C5H4N2O3S2 (P-1), at 1 GPa; PET-MAD-S 1.6+D3(BJ) (machine-learned potential) (remark: without LO-TO splitting); top optical phonon 3539 cm⁻¹
trigonal Sc₉In₂GaN₃ (P-3m1); PET-OMat-S (machine-learned potential) (remark: without LO-TO splitting); top optical phonon 483 cm⁻¹
monoclinic CrTa₄NbSi₆ (P2/m); DFT-PBEsol (remark: without LO-TO splitting); top optical phonon 444 cm⁻¹
rhombohedral CoPd₃Fe₃ (R3m); EAM (force field) (remark: without LO-TO splitting); top optical phonon 272 cm⁻¹
LaFeIrSn2 (I-4m2); MACE-MPA-0 (machine-learned potential) (remark: not the ground state; without LO-TO splitting); top optical phonon 176 cm⁻¹
CdAl2O4 (R3m); DFT-PBEsol (remark: without LO-TO splitting); top optical phonon 781 cm⁻¹
orthorhombic Cs₂PbClI₃ (Immm); DFT-PBEsol (remark: without LO-TO splitting); top optical phonon 135 cm⁻¹
rhombohedral CaInCl₃ (R3m); DFT-PBEsol (remark: without LO-TO splitting); top optical phonon 266 cm⁻¹
Zr2Mo2C3N (R-3m); SevenNet-l3i5 (machine-learned potential) (remark: without LO-TO splitting); top optical phonon 666 cm⁻¹
tetragonal Pt₂HfGe₂ (I4/mmm); SevenNet-l3i5 (machine-learned potential) (remark: doubtful: it relaxed to a cell whose proportions differ from the given one's by over 8%; without LO-TO splitting); top optical phonon 308 cm⁻¹
hexagonal Sc₅BSn₃ (P6₃/mcm); SevenNet-0 (machine-learned potential) (remark: without LO-TO splitting); top optical phonon 401 cm⁻¹
orthorhombic Pd₂CuSn (Pmma); PET-MAD-S 1.6 (machine-learned potential) (remark: without LO-TO splitting); top optical phonon 192 cm⁻¹
tetragonal SrLa₂Se₂F₄ (I4/mmm); SevenNet-0+D3(BJ) (machine-learned potential) (remark: without LO-TO splitting); top optical phonon 333 cm⁻¹
orthorhombic RhCoNi₂Al₄ (Amm2); PET-OMat-S (machine-learned potential) (remark: without LO-TO splitting); top optical phonon 388 cm⁻¹
cubic LiMgPtBi (F-43m); DFT-PBEsol (remark: without LO-TO splitting); top optical phonon 296 cm⁻¹
trigonal SrBa₃Au₄ (P3m1); PET-OMAD-S (machine-learned potential) (remark: without LO-TO splitting); top optical phonon 120 cm⁻¹